Simulation summary

| formula | space group | case | functional | remark | result |
|---|---|---|---|---|---|
| Sr₄Zn₂AlSi₅ (strontium zinc aluminum silicide) | P6̄m2, hexagonal | - | GGA-PBEsol | - | density of states within about 0.4 eV of the Fermi level 0.400 states/eV per atom |
| Sc₃C₂ (scandium carbide) | R3̄c, rhombohedral | - | r2SCAN+SOC | - | density of states within about 0.4 eV of the Fermi level 0.630 states/eV per atom |
| γ-TiAl | P4/mmm, tetragonal | Na incorporated on the Ti sublattice (Na_{Ti}), 1 in 16 | LDA | - | density of states within about 0.4 eV of the Fermi level 0.916 states/eV per atom |
| ordered In₀.₆₂₅Ga₀.₃₇₅Te | I4/mmm, tetragonal | neutral missing Ga atom (v_{Ga}) (site 2 of 2), 32-atom cell | r²SCAN | - | density of states within about 0.4 eV of the Fermi level 0.358 states/eV per atom |
| ordered V₃W₀.₅Mo₀.₅ | P4/mmm, tetragonal | neutral missing vanadium atom (Va_{V}) (site 3 of 3), 32-atom cell | HSE | - | density of states within about 0.4 eV of the Fermi level 0.984 states/eV per atom |
| Y₂MnSi₂ (yttrium manganese silicide) | C2/m, monoclinic | neutral Si-on-Mn antisite (Si_{Mn}), 30-atom cell | HSE03 | - | density of states within about 0.4 eV of the Fermi level 0.373 states/eV per atom; spin polarisation near the Fermi level 2.24 %; net spin moment of the cell 4.191 μB; largest spin moment on one atom 3.739 μB |
| intermetallic Nb₂AlMo | Fm3̄m, cubic | - | MS1 | - | density of states within about 0.4 eV of the Fermi level 0.859 states/eV per atom |
| Pd₅InSe (palladium indium selenide) | P4/mmm, tetragonal | Sc incorporated on the In sublattice (Sc_{In}), 1 in 4 | GGA-PBEsol | - | density of states within about 0.4 eV of the Fermi level 0.421 states/eV per atom |
| Ba₂Au₃SnSb₄ (barium gold tin antimonide) | C222, orthorhombic | Y incorporated on the Ba sublattice (Y_{Ba}), 1 in 6 | r2SCAN+rVV10 | - | density of states within about 0.4 eV of the Fermi level 0.296 states/eV per atom |
| Z-phase NbCrN | - | B incorporated on the N sublattice (B_{N}), 1 in 8 | r²SCAN | - | density of states within about 0.4 eV of the Fermi level 0.380 states/eV per atom |
| Ta₂CN | P6̄m2, hexagonal | neutral interstitial B (Bᵢ), 32-atom cell | v2-sregTM | - | density of states within about 0.4 eV of the Fermi level 0.390 states/eV per atom |
| NbWMo₂Te₈ (niobium tungsten molybdenum telluride) | P6̄m2, hexagonal | As incorporated on the Te sublattice (As_{Te}) (site 4 of 4), 1 in 32 | rVV10 | doubtful: the cells may differ in a second way, such as a distortion that only some of them made, so their differences needn't come from the stated change | density of states within about 0.4 eV of the Fermi level 0.422 states/eV per atom |
| intermetallic LaRh₃Ga₂ | P6/mmm, hexagonal | Hg incorporated on the Ga sublattice (Hg_{Ga}), 8.33% Hg | HSE | - | density of states within about 0.4 eV of the Fermi level 0.392 states/eV per atom |
| BaCaCuBiO₅ | P4mm, tetragonal | N incorporated on the O sublattice (N_{O}) (4-fold site), 1 in 20 | HSE | - | density of states within about 0.4 eV of the Fermi level 0.064 states/eV per atom; spin polarisation near the Fermi level -8.11 % |
| intermetallic YCu₃Al₂ | Cmmm, orthorhombic | - | GGA-PBEsol | - | density of states within about 0.4 eV of the Fermi level 0.397 states/eV per atom |
| intermetallic VW | Pm3̄m, cubic | Mo incorporated on the vanadium sublattice (Mo_{V}), 1 in 16 | r2SCAN+SOC | - | density of states within about 0.4 eV of the Fermi level 0.827 states/eV per atom |
| Pd₂Te₃ (palladium telluride) | P3̄m1, trigonal | neutral Te self-interstitial (Teᵢ), 30-atom cell | HISS | - | density of states within about 0.4 eV of the Fermi level 0.422 states/eV per atom |
| intermetallic MgCd₂ | Fmmm, orthorhombic | - | GGA-PBEsol | - | density of states within about 0.4 eV of the Fermi level 0.358 states/eV per atom |
| intermetallic Ru₂NiAgAl₆ | C2, monoclinic | Si incorporated on the Al sublattice (Si_{Al}) (site 4 of 6), 1 in 18 | r2SCAN+SOC | - | density of states within about 0.4 eV of the Fermi level 0.262 states/eV per atom |
| TiHf₂NbO₈ (titanium hafnium niobium oxide) | P1, triclinic | neutral missing Hf atom (v_{Hf}) (site 1 of 2), 36-atom cell | GGA-PBEsol | - | density of states within about 0.4 eV of the Fermi level 0.048 states/eV per atom; spin polarisation near the Fermi level -27.01 %; net spin moment of the cell 1 μB; largest spin moment on one atom 0.516 μB |
| intermetallic NbW₆Mo | P4/mmm, tetragonal | neutral missing W atom (v_{W}) (site 3 of 3), 32-atom cell | GGA-PBEsol | - | density of states within about 0.4 eV of the Fermi level 0.514 states/eV per atom |
| intermetallic Ta₃Nb₂Au | P4/mmm, tetragonal | neutral Nb-on-Au antisite (Nb_{Au}), 24-atom cell | HSE | - | density of states within about 0.4 eV of the Fermi level 0.730 states/eV per atom |
| Re₈CrFeSi₆ (rhenium chromium iron silicide) | I4̄2m, tetragonal | - | r²SCAN | - | density of states within about 0.4 eV of the Fermi level 0.629 states/eV per atom; spin polarisation near the Fermi level -5.91 %; largest spin moment on one atom 2.278 μB; energy of mixing from Re4CrSi3 and Re4FeSi3 in the I4/mcm structure -3.342 meV/atom |
| intermetallic Au₄In₅Sn₃ | I4̄2m, tetragonal | - | HSE | - | density of states within about 0.4 eV of the Fermi level 0.308 states/eV per atom |